First-principles data

Q: What does r2SCAN give for vanadium tungsten silicide (VW4Si10) (space group I4/mmm)?
A: The shear modulus is 195 GPa, the Young's modulus is 453 GPa, the Poisson ratio is 0.16, the density is 8.92 g/cm³, the hydrostatic bulk modulus is 224 GPa and the universal anisotropy index is 0.22.

Task: estimate the r2SCAN result for the La-Ru-Ir compound La4RuIr (space group C2/c).
Answer: reflectance (450 nm) 46 %, reflectance (550 nm) 48 %, reflectance (633 nm) 49 % and reflectance (650 nm) 51 %

Task: estimate the r2SCAN result for the Pd-Pt-Sn compound Pd2PtSn2 (space group Cmc21).
Answer: absorption of a small sphere in water (400 to 700 nm) 18 μm²/μm³ and absorption of a small sphere in water (700 to 1350 nm) 5.3 μm²/μm³

Task: estimate the r2SCAN result for BaCd11 (space group I41/amd).
Answer: mean Bader basin volume (Ba) 29.0 Å³ and mean Bader basin volume (Cd) 23.0 Å³

Task: estimate the r2SCAN result for Ca2InGa7 (space group P-4m2).
Answer: interband ε2 (0.5 eV) 54, interband ε2 (0.75 eV) 26, interband ε2 (1 eV) 17, interband ε2 (1.25 eV) 18, interband ε2 (1.5 eV) 27 and interband ε2 (2 eV) 32

Q: What does r2SCAN give for potassium neptunium oxide (K3NpO4) (space group P2/c)?
A: The magnetisation is 0.16 T.

Q: What does r2SCAN give for the Ca-Ru-Ga compound Ca2Ru2Ga3 (space group C2/m)?
A: The width of hyperbolic range is 0.00 eV and the mean interband ε2 from 800 to 2500 nm is 26.

Task: estimate the r2SCAN result for the Au-In-Ga compound Au2InGa (space group P21/m).
Answer: electrons per atom (filled shells, Ga 4s) 1.4, band centre from the Fermi level (filled shells, Ga 4s) -6.05 eV, electrons per atom (filled shells, Ga 4p) 2.0 and band centre from the Fermi level (filled shells, Ga 4p) -4.22 eV